Simulation summary

Within r2SCAN+rVV10//rev-vdW-DF2, the elementary step CH2NCH* + * → CHNCH* + H* on tetragonal MoSi2(112) with Si termination (remark: the same calculation in rev-vdW-DF2 missed its lab check; the surface itself rearranges; the barrier may be too low, as DFT didn't follow the whole path) is found to have an activation energy (Ea) relative to the adsorbed reactant state of 1.36 eV.
Within optB88-vdW//rev-vdW-DF2, the reaction CH2CHCHC* → CHCHCHC* + H* on Si-terminated ZrSi2(021) (axes c < a < b) (remark: the same calculation in rev-vdW-DF2 missed its lab check) is found to have an activation energy (Ea) relative to the adsorbed reactant state of 1.00 eV.
the reaction CH2CNCH2* → CH2CNCH* + H* on Al-terminated RuAl(100) was studied in RPBE//rev-vdW-DF2 (remark: the barrier may be too low, as DFT didn't follow the whole path), where its activation energy (Ea) relative to the adsorbed reactant state equals 1.89 eV.
Within r2SCAN+rVV10//rev-vdW-DF2, the reaction CH3CH2CH3* → CH3CH2CH2* + H* on Si-terminated Mo3Si(110) (remark: the same calculation in rev-vdW-DF2 missed its lab check; the barrier may be too low, as DFT didn't follow the whole path) is found to have an activation energy (Ea) relative to the adsorbed reactant state of 1.18 eV and a transition-state energy relative to the gas-phase reactant of 0.79 eV.
the reaction Al(acac)(CH3)* → Al(acac)* + CH3* on Al/Ir-terminated IrAl(110) (acac: acetylacetonate) was studied in rev-vdW-DF2 (remark: this method missed its lab check), where its activation energy (Ea) relative to the adsorbed reactant state equals 0.90 eV.
the dissociation of adsorbed CFO into adsorbed CF and O on Ru(0001) was studied in RPBE//rev-vdW-DF2, where its activation energy (Ea) relative to the adsorbed reactant state equals 1.30 eV.
the reaction SiF2I2* → SiFI2* + F* on Si-terminated C49-TiSi2(021) (axes a < c < b) was studied in rev-vdW-DF2 (remark: this method missed its lab check; the path may rise further; only an estimate, as no saddle converged), where its activation energy (Ea) relative to the adsorbed reactant state equals 0.58 eV and its transition-state energy relative to the gas-phase reactant equals 0.14 eV.
Within optB88-vdW//rev-vdW-DF2, the reaction CH3CH* → CH2CH* + H* on N-terminated ε-TaN(10-11) (remark: the same calculation in rev-vdW-DF2 missed its lab check; the barrier may be too low, as DFT didn't follow the whole path) is found to have an activation energy (Ea) relative to the adsorbed reactant state of 0.56 eV.